compound  symmetry  system  theory  remark  net magnetization [μ_B/atom]  observed
MnRu2Sn  P4/mmm, #123  -  SCAN+rVV10  -  0.83  -
Ti2Si2O7  C2/m, #12  -  PBEsol+SOC  -  0.17  -
ZrMoSe2Te2  P2/m, #10  -  HSE06  -  0.30  -
GdAgO2  R-3m  -  PBEsol  -  1.75  -
FeIrRhGe  F-43m, #216  -  HISS  doubtful: the cells may be in different spin or electronic states, so their differences needn't come from the stated change  0.89  -
TaRhCo4  F-43m, #216  -  OFR2  -  1.02  -
VCo3Al2  P4/mmm, #123  ε_[001] = -2.4%, uniaxial  HSE06  -  0.45  -
La2CrMoO8  C2, #5  ε_[001] = +3%, uniaxial  PBEsol0  -  0.17  -
MnGaGe  Fmmm, #69  -  AM05  doubtful: the result may owe much to the strain of another method's geometry  0.74  MnGaGe (Cu2Sb type, P4/nmm): saturation moment per atom 0.553 μB
Cu2NiO2  R-3m  -  rev-vdW-DF2  -  0.20  -
CoNiSi2  P4mm  on the lattice of PtNiSi2  r2SCAN  -  0.22  -
Ca2Co3Au  R-3m, #166  +2% (10-10) biaxial strain, out-of-plane dimension fixed  r2SCAN+rVV10  -  0.68  -